DFT results

r²SCAN with HSE06 band edges predicts that a substitutional K impurity at the C site (KC) in 4H-carborundum (on the 2b site with 4 Si neighbours at a mean 1.88 Å, with the pure elements as reservoirs) (remark: a lower state may be missing; not converged with the cell's size; not checked against measurements) has a defect formation energy with EF halfway between the VBM and CBM of 11.62 eV and an energetically most favorable charge state, Fermi level halfway between VBM and CBM of 1 e.

r²SCAN with HSE06 band edges predicts that the C interstitial (Cᵢ) in ordered Hf₀.₅Zr₀.₅O₂ [P1̄, #2] (an ordered alloy, with the pure elements as reservoirs) (remark: a lower state may be missing; not checked against measurements) has a defect formation energy with EF halfway between the VBM and CBM of 4.15 eV and an energetically most favorable charge state, Fermi level halfway between VBM and CBM of 2 e.